When an ordered monolayer of the phosphonic acid C8H19O3P (R-PO(OH)2 → RPO3* + H2, R = octyl) on bare Co(0001) (3.81 molecules per nm², 1 per cell) is calculated with rev-vdW-DF2 (remark: not checked against measurements; uncertain by about 0.2 μB), the change in the ferromagnetic slab's spin moment on coating is 0.2 μB per molecule.